formula	system	theory	remark	charge state adopted at the electrode's Fermi energy [e]	ΔN_Bader of the electrode due to the defect (positive for electrons gained)
O vacancy in TiN(001)/a-HfO₂/TiN(001)	7.0 Å from the electrode's outer plane at interface 1, in the amorphous HfO2, at a site bonded to 3 Hf, 8.6×10¹³ per cm²	LAK	one site in one model	0.00	0.02